Calculated properties

MnRhIr6 in Fmmm
functional: MACE-MPA-0 (machine-learned potential)
formation energy: -0.1 eV/atom

IFCl2 in P-1
functional: vdW-DF-C09
formation energy: -0.9 eV/atom

KNiAu3C6N6 in P312
functional: PBEsol
formation energy: 0.3 eV/atom

Sc2CoAs in Amm2
functional: r2SCAN
formation energy: -0.8 eV/atom

PbCd2ZnSe4 in P1, P1 order with 58% unlike pairs
functional: HSE06
formation energy: -0.7 eV/atom

YTi3N4 in P63/mmc
functional: PBEsol
formation energy: -1.8 eV/atom

MnFe2MgN in P4/mmm
functional: MACE-MPA-0 (machine-learned potential)
formation energy: -0.2 eV/atom

InRhF6 in R-3
functional: PET-MAD-S 1.6 (machine-learned potential)
formation energy: -2.3 eV/atom